orthorhombic lanthanum lutetium oxide, at 4 GPa; PET-MAD-S 1.6 (machine-learned potential); enthalpy with the R-3c phase taken as zero -48.53 meV/atom
Sc2O3 in C2/m, at 4 GPa; DFT-r2SCAN; enthalpy with the R-3c phase taken as zero 53.60 meV/atom